GaAlBi2 [I-42d] by r2SCAN+rVV10 => solar-weighted absorptance of an optically thick sample 55 %, visible light transmittance of a 10 nm film 34 %, bandwidth of hyperbolic dispersion 0.00 eV, mean imaginary part of the interband dielectric function from 800 to 2500 nm 9.9
Ca3Au4Zn2Sn2 intermetallic [P-3m1, trigonal] by r2SCAN => Fermi-level density of states 0.48 per eV per atom